Calculated properties

## CrNbO4 in I41md
DFT (PBEsol) results
density ρ: 5.412 g/cm^3
mean nearest-neighbour distance: 1.927 angstrom
lattice parameter along the a axis: 6.571 angstrom
c: 5.939 angstrom
average nearest-neighbor distance around Nb (CN = 6): 1.988 angstrom

## Li5Bi in R32, no. 155, (10-10) facet, 6.1 Å thick layer
DFT (PBEsol) results
remark: doubtful: it includes the strain energy of another functional's geometry
specific surface energy: 0.49 J m⁻²

## AlB2-type HfB2 in P6/mmm, N substituting for B, 1 in 16
DFT (PBEsol) results
lattice parameter along the a axis: 3.111 angstrom
c: 3.463 angstrom
average bond length at the dopant site (3 nearest neighbors): 1.826 angstrom
relative change in mean atomic volume: -0.576 %

## Pt2GeSi in Pmc2_1, no. 26, (010) facet, 18.0 Å thick layer
DFT (PBE) results
remark: doubtful: it includes the strain energy of another functional's geometry
specific surface energy: 1.64 J m⁻²

## CdZn3S2Se2 in Cm, no. 8, neutral S-site vacancy (next to 3 Cd and 1 Zn), +2.4% biaxial epitaxial strain on (11-20) (ordered-phase indexing), 32-atom simulation cell, elemental phases as reference
PET-OMAD-S+D3(BJ) (machine-learned potential) results
formation enthalpy: 2.89 eV

## Pt4Ge3Si3 in P-6m2, no. 187, neutral Ge-site vacancy (7-fold site), 30-atom simulation cell, with respect to the elemental phases
PET-OMat-S (machine-learned potential) results
formation enthalpy: 0.61 eV

## WN in P6_3mc, no. 186, (10-10) facet, 10.0 Å thick layer
AM05 results
remark: doubtful: it includes the strain energy of another functional's geometry
specific surface energy: 1.44 J m⁻²

## SnGe9 in R3m, no. 160, neutral Ge-site vacancy (site 7 of 9), 30-atom host supercell
DFT (LDA) results
N(E) within ~0.4 eV of EF: 0.234 states/eV per atom

## In6P3As2Sb in P-4m2, no. 115, neutral In-site vacancy (site 3 of 3), 24-atom simulation cell, with respect to the elemental phases
PET-OMat-S (machine-learned potential) results
formation enthalpy: 3.34 eV

## Cu2O in Pn-3m, (111) surface, 7.2 Å film
DFT (r2SCAN) results
specific surface energy: 0.99 J m⁻²

## NaI in Fm-3m, no. 225, neutral F interstitial defect, 32-atom host supercell
DFT (PBEsol) results
remark: doubtful: the moment doesn't fit the electron count, so bands are partly filled on this k-mesh
net spin magnetization integrated over the cell: 0.819 μ_B
largest local spin magnetic moment μ_spin: 0.059 μ_B

## Ti2CN in R-3m, neutral Ti vacancy, 28-atom cell
DFT (LDA) results
N(E) within ~0.4 eV of EF: 0.217 states/eV per atom

## InSb, thin (110)-oriented layer, around 9 Å in thickness
DFT (PBEsol) results
computed lowest direct band-gap energy E_dir: 0.687 eV

## BiSbTe3 in R3m, no. 160, neutral Sb-on-Te antisite (next to 3 Bi), 35-atom host supercell
r2SCAN+D4 results
computed largest gap near EF: 0.217 eV
computed electronic gap between occupied and empty levels: 0.000 eV

## MnPSe3 in C2/m, no. 12, 2D sheet, number of layers: 2
DFT (LDA) results
computed band gap: 0.00 eV
experiment: bulk MnPSe3 (R-3): optical gap = 2.5 eV

## CoFe in R-3m, no. 166, (11-20) facet, 5.0 Å thick layer
DFT (PBEsol) results
work function: 4.28 eV